orthorhombic Al3 As2 In1 P2 in Pmm2 / HSE06 / theoretical band gap 2.03 eV